DFT results

amorphous Al2O3 with 7.2 OH/nm², 3-hexyne adsorbed, 1.11 nm² periodic slab model | optB88-vdW//r2SCAN+rVV10 (remark: not checked against measurements; includes a surface proton's move; one patch of a glass that a learned potential made; the slab has a lower form) | adsorption energy for molecular (undissociated) adsorption, negative if favorable -0.90 eV
amorphous SiO2 with 4.1 OH/nm², MoO2Cl2 adsorbed on a full inhibitor layer of bis(dimethylamino)dimethylsilane (bound by SiMe2(NMe2)2 + H* → SiC4H12N* + C2H7N; 2.1 per nm²), less one molecule per cell,, 1.45 nm² periodic slab model | r2SCAN+rVV10 (remark: not checked against measurements; a better pose may have been missed; one patch of a glass that a learned potential made; the reference layer relaxed to a lower form; the slab has a lower form) | adsorption energy for molecular (undissociated) adsorption, negative if favorable -0.70 eV
bare Mo(110), hexafluoroacetylacetone (enol) adsorbed, 1.12 nm² cell | r2SCAN+rVV10 | adsorption energy for molecular (undissociated) adsorption, negative if favorable -3.65 eV
a-Si3N4 with an areal density of 4.3 per nm² for NH2 and 4.3 per nm² for NH, tetrakis(dimethylamido)hafnium adsorbed on a full inhibitor layer of acetylacetone (enol) (bound by Hacac + NH2* → C5H7O2* + NH3; 3.4 per nm²), less one molecule per cell,, 1.16 nm² periodic slab model | r2SCAN+rVV10 (remark: not checked against measurements; one patch of a glass that a learned potential made; the slab has a lower form) | adsorption energy for molecular (undissociated) adsorption, negative if favorable -1.08 eV
clean TiN(100), bis(cyclopentadienyl)dihydridomolybdenum adsorbed on a full inhibitor layer of acetylacetone (enol) (bound by Hacac → C5H7O2* + ½ H2; 3.4 per nm²), less one molecule per cell,, 1.78 nm² periodic slab model | optB88-vdW//r2SCAN+rVV10 (remark: not checked against measurements) | adsorption energy for molecular (undissociated) adsorption, negative if favorable -0.65 eV
clean Cu(111), RuO4 adsorbed on a full inhibitor layer of (dimethylamino)dimethyl(octyl)silane (bound by SiMe2(nOct)(NMe2) → SiC12H28N* + ½ H2; 1.3 per nm²), less one molecule per cell,, 1.48 nm² periodic slab model | r2SCAN+rVV10 (remark: not checked against measurements) | adsorption energy for molecular (undissociated) adsorption, negative if favorable -3.92 eV
bare W(110), HfCl4 adsorbed on a full inhibitor layer of 1-hexyne (bound by BuCCH → C6H9* + ½ H2; 5.4 per nm²), 1.48 nm² cell | rev-vdW-DF2//r2SCAN+rVV10 (remark: not checked against measurements) | adsorption energy for molecular (undissociated) adsorption, negative if favorable -0.37 eV
amorphous Si2N2O with 1.7 NH2, 3.4 OH and 3.4 NH per nm², butanethiol adsorbed, 1.18 nm² cell | optB88-vdW//r2SCAN+rVV10 (remark: not checked against measurements; one patch of a glass that a learned potential made; the slab has a lower form) | adsorption energy for molecular (undissociated) adsorption, negative if favorable -0.85 eV
wurtzite CoO(0001) with 5.7 bridging OH per nm² (a model of cobalt's native oxide), pyridine adsorbed, 1.40 nm² cell | HSE06-D3(BJ)//r2SCAN+rVV10 (remark: not checked against measurements; includes a rearrangement of the surface) | adsorption energy for molecular (undissociated) adsorption, negative if favorable -1.05 eV
amorphous HfO2 with 6.7 OH/nm², WF6 adsorbed, 1.19 nm² periodic slab model | optB88-vdW//r2SCAN+rVV10 (remark: not checked against measurements; includes a rearrangement of the surface; one patch of a glass that a learned potential made) | adsorption energy for molecular (undissociated) adsorption, negative if favorable -2.18 eV
clean Ru(0001), butyltrihydroxysilane adsorbed, 1.01 nm² periodic slab model | r2SCAN+rVV10 | adsorption energy for molecular (undissociated) adsorption, negative if favorable -1.70 eV
hydroxylated (-111) surface of monoclinic ZrO2, with 4.5 bridging OH groups per nm², tricarbonyl(trimethylenemethane)ruthenium adsorbed on a full inhibitor layer of aniline (bound by aniline + OH* → C6H6N* + H2O; 2.3 per nm²), less one molecule per cell,, 1.33 nm² periodic slab model | r2SCAN+rVV10 (remark: not checked against measurements) | adsorption energy for molecular (undissociated) adsorption, negative if favorable -0.98 eV